Q: What does DFT (r2SCAN) give for neutral Ti on the Cr site in Ti₄CrCN₄ in R-3m (40-atom cell)?
A: The average outward breathing displacement of the defect's nearest neighbours is 0.023 Å and the maximum displacement of a host atom from its unrelaxed position is 0.031 Å.

Q: What does DFT (r2SCAN) give for In incorporated on the Ir sublattice (site 3 of 3) in RuIr₃ in C2/m (1 in 24)?
A: The unit-cell parameter a is 5.431 Å, the lattice parameter b is 5.428 Å, the unit-cell parameter c is 8.157 Å, the ⟨d⟩ from the doped site to its 12 NNs is 2.775 Å and the ΔV_atom/V_atom is 1.107 %.

Q: What does HISS give for a neutral Pt-on-Ge antisite in Zr6PtGe2 in P31m (27-atom cell)?
A: The N(E) within ~0.4 eV of E_F is 0.649 states/eV per atom.

Task: estimate the hybrid DFT (HSE06) result for an AgIn₂SbTe₂(110) slab in Cmc2₁ (13.7 Å film).
Answer: ionization energy 4.83 eV

Q: What does DFT-PBEsol give for CaTi₂O₄ in Cmcm?
A: The modulus of rigidity (Hill average) is 102.2 GPa, the Young's modulus E in the Hill approximation is 261.4 GPa, the Poisson's ratio ν_H in the Hill approximation is 0.279, the polycrystalline longitudinal sound velocity is 8.595 km/s, the transverse acoustic velocity v_T in polycrystalline form is 4.756 km/s and the Θ_D (elastic) is 720.6 K.

Q: What does DFT (r2SCAN) give for Zr₅TiTa₂N₂ in I4/mmm?
A: The ρ is 8.476 g/cm3, the mean NN distance is 2.367 Å, the unit-cell parameter a is 6.399 Å, the unit-cell parameter c is 8.554 Å, the average distance between Ti and its 2 nearest neighbours is 2.053 Å and the average distance between Zr and its 2 nearest neighbours is 2.256 Å.

Q: What does DFT-PBEsol give for FeIn₂O₄ in I4₁/amd?
A: The N(E) within ~0.4 eV of E_F is 0.448 states/eV per atom, the spin polarization near the Fermi level is -93.71 % and the largest atomic spin magnetic moment is 3.440 Bohr magnetons.

Q: What does DFT-PBEsol give for a MgY₃Ir₂RhZn₂(010) slab in Amm2 (18.5 Å film)?
A: The N(E) within ~0.2 eV of E_F is 0.446 states/eV per atom.

Q: What does DFT (r2SCAN) give for a neutral In vacancy in CuInCrS4 in Imma (28-atom cell)?
A: The N(E) within ~0.4 eV of E_F is 0.488 states/eV per atom, the spin polarization near the Fermi level is 40.01 %, the total spin moment m_s of the cell is 5.304 Bohr magnetons and the largest atomic spin magnetic moment is 2.675 Bohr magnetons.

Task: estimate the PET-OMAD-S (machine-learned potential) result for As incorporated on the Se sublattice (site 1 of 3) in TaW₃S₂Se₆ in P-6m2 (1 in 18) (remark: doubtful: it includes the strain energy of another functional's geometry).
Answer: substitution energy 1.52 eV

Task: estimate the MACE-MPA-0 (machine-learned potential) result for neutral Ga on the La site in LaZr₂Ga₂ in I4/mmm (25-atom cell, from the pure elements).
Answer: E_f 2.41 eV

Q: What does DFT (r2SCAN) give for Al incorporated on the Sb sublattice in SnSb₃ in R-3m (1 in 24)?
A: The N(E) within ~0.4 eV of E_F is 0.339 states/eV per atom.